{"compound": "Ca2RhAl3", "space_group": "P63/mmc", "method": "r2SCAN-L", "density of states within about 0.4 eV of the Fermi energy [states/eV per atom]": 0.492}